Simulation summary

Calculations on LaTaO<sub>4</sub> in Pbca (ε<sub>biax</sub> = -1.2% in the (001) plane) with HSE yield a distance from Ta to its farthest first-shell neighbor of 2.008 Å and a lattice strain perpendicular to the (001) planes of 1.274 %.
With r²SCAN, we obtain for Sc4SiGeO10 in I-4m2 (+1.5% shear strain between [110] and [001]) a strain energy of 0.788 meV atom⁻¹ and a shear component of the stress tensor of 1.319 GPa.
Calculations on AgGaSe<sub>2</sub> in P3m1 (keeping the AgGaS<sub>2</sub> lattice) with r²SCAN yield a mean distance to the closest neighbouring atom of 2.451 Å and an average distance from the Se site to its first coordination shell of 2.526 Å.
Calculations on Ca<sub>3</sub>PdGa<sub>3</sub>Ge<sub>2</sub> in P-62m ((0001)-plane biaxial strain: +3%, cell clamped out of plane) with GGA-PBEsol yield an electronic density of states near the Fermi level (within about 0.2 eV) of 0.316 states/eV per atom, a strain energy of 14.38 meV atom⁻¹ and an average in-plane stress (tensile positive) of 3.924 GPa.
Calculations on Ir3B2 in Imma (-1.5% uniaxial strain along [001]) with MACE-MPA-0 (machine-learned potential) yield a strain energy of 2.816 meV atom⁻¹ and a uniaxial normal stress (compression negative) of -5.009 GPa.
Calculations on MgSc2TiO in P4/mmm with HSE yield an electronic density of states near the Fermi level (within about 0.2 eV) of 0.490 states/eV per atom.
Calculations on Pb<sub>3</sub>Mg<sub>5</sub>S<sub>8</sub> in P3m1 with HSE yield a theoretical bandgap of 1.76 eV.
Calculations on Hf<sub>4</sub>Al<sub>3</sub> in P6/mmm with GGA-PBEsol yield a mean atomic volume of 18.7 Å³ per atom.